optB86b-vdW on r2SCAN geometries gives Ca on Al's site in PtAl2 in Fm-3m (remark: not checked against measurements) a defect formation energy of dissolved Ca, chemical potentials fixed by bulk Ca and bulk Al of 0.98 eV.

DFT-r2SCAN predicts that Nb_Ta in tetragonal N₂TaTi in I4₁/amd (ordered phase of the alloy) (remark: not checked against measurements) has a defect formation energy of dissolved Nb, chemical potentials fixed by bulk Nb and bulk Ta of -0.30 eV.